Formula & Symmetry & Functional & Result \\
\hline
Tl₃In₂P₃S₃ & Pmm2, no. 25 & r²SCAN & average distance between Tl and its 4 nearest neighbours 2.589 Å \\
CdAlAsO & Pca2₁, no. 29 & HSE06 & maximum phonon frequency at Γ (simulation cell) 684.7 1/cm \\